First-principles data

monoclinic ordered NiGe0.25Si0.75 (Pm, monoclinic), -1.5% biaxial strain in the (001) plane / GFN1-xTB (tight binding) (remark: doubtful: it relaxed to a cell whose proportions differ from the given one's by over 8%) / E_strained − E_unstrained 2.576 meV atom⁻¹ / avg. in-plane stress (+ = tension) -1.794 GPa
Cd2SeTe (P3m1), +3% biaxial strain in the (0001) plane / DFT-PBE / E_strained − E_unstrained 12.53 meV atom⁻¹ / avg. in-plane stress (+ = tension) 1.948 GPa
ordered Mg0.5Cd0.5Cl2, isolated sheet, +2% uniaxial strain in its plane, at right angles to a shortest lattice vector / PET-OMAD-S+D3(BJ) (machine-learned potential) / E_strained − E_unstrained 1.582 meV atom⁻¹ / uniaxial membrane stress (negative in compression) 0.637 N/m
orthorhombic Ag2CuSn (Pmm2, orthorhombic), +1.6% biaxial strain in the (001) plane, other dimensions held / PET-OMAD-S (machine-learned potential) / E_strained − E_unstrained 5.569 meV atom⁻¹ / avg. in-plane stress (+ = tension) 3.100 GPa
rhombohedral SrCaSTe (R3m, rhombohedral), -2% uniaxial strain along [0001] / MACE-MPA-0 (machine-learned potential) / E_strained − E_unstrained 1.947 meV atom⁻¹ / uniaxial stress (+ tensile, − compressive) -1.025 GPa
monoclinic ordered Ga0.125Al0.875P (Pm, monoclinic), -2% uniaxial strain along [010] / PET-MAD-S 1.6 (machine-learned potential) / E_strained − E_unstrained 3.345 meV atom⁻¹ / uniaxial stress (+ tensile, − compressive) -2.669 GPa
monoclinic SnWO5 (Cm, monoclinic), +0.75% biaxial strain in the (001) plane / DFT-PBEsol / E_strained − E_unstrained 1.133 meV atom⁻¹ / avg. in-plane stress (+ = tension) 1.800 GPa
trigonal ordered Ga0.5Al0.5Bi (P3m1, trigonal), +2% biaxial strain in the (0001) plane / DFT-PBEsol / E_strained − E_unstrained 6.907 meV atom⁻¹ / avg. in-plane stress (+ = tension) 1.720 GPa
SnSi2O6 (C2), -1% uniaxial strain along [100] / DFT (LDA) / E_strained − E_unstrained 0.215 meV atom⁻¹ / uniaxial stress (+ tensile, − compressive) -0.316 GPa
orthorhombic ZrSi2O6 (C222, orthorhombic), -4.5% biaxial strain in the (100) plane / PET-OMAD-S (machine-learned potential) / E_strained − E_unstrained 26.50 meV atom⁻¹ / avg. in-plane stress (+ = tension) -5.399 GPa
wurtzite InN (P63mc), -1.5% biaxial strain in the (10-10) plane / GFN1-xTB (tight binding) / E_strained − E_unstrained 3.138 meV atom⁻¹ / avg. in-plane stress (+ = tension) -1.951 GPa
rhombohedral Nb2CN (R-3m, rhombohedral), +1% biaxial strain in the (10-10) plane / PET-OMat-S (machine-learned potential) / E_strained − E_unstrained 3.621 meV atom⁻¹ / avg. in-plane stress (+ = tension) 5.045 GPa
tetragonal CsP4F13 (I-4, tetragonal), -2.25% uniaxial strain along [001] / SevenNet-l3i5 (machine-learned potential) / E_strained − E_unstrained 0.360 meV atom⁻¹ / uniaxial stress (+ tensile, − compressive) -0.270 GPa
Hf2Nb2CN3 (Pm), +1.5% biaxial strain in the (001) plane, other dimensions held / PET-OMat-S (machine-learned potential) / E_strained − E_unstrained 9.662 meV atom⁻¹ / avg. in-plane stress (+ = tension) 8.703 GPa
monoclinic Fe7Co5Ni2 (P2/m, monoclinic), -2% uniaxial strain along [001] / EAM (force field) / E_strained − E_unstrained 1.008 meV atom⁻¹ / uniaxial stress (+ tensile, − compressive) -1.410 GPa
monoclinic MoP2 (C2/m, monoclinic), +3% biaxial strain in the (001) plane, other dimensions held / PET-OMAD-S (machine-learned potential) / E_strained − E_unstrained 30.06 meV atom⁻¹ / avg. in-plane stress (+ = tension) 10.40 GPa